Simulation summary

CdGa2SiP4 in I-42m, temperature: 300 | HSE06 | lattice thermal conductivity in its best direction at 300 K by the Boltzmann equation in HSE06 26.55 W/(m K) | mean lattice thermal conductivity with one isotope of each element at 300 K by the Boltzmann equation in HSE06 26.00 W/(m K) | share of the heat-carrying phonons' scattering that is by four-phonon collisions at 300 K by the Boltzmann equation in HSE06 7.6 % | free path beyond which half of the heat is carried at 300 K by the Boltzmann equation in HSE06 522.9 nm | lattice thermal conductivity along a at 300 K by the Boltzmann equation in HSE06 26.55 W/(m K) | lattice thermal conductivity along b at 300 K by the Boltzmann equation in HSE06 26.55 W/(m K)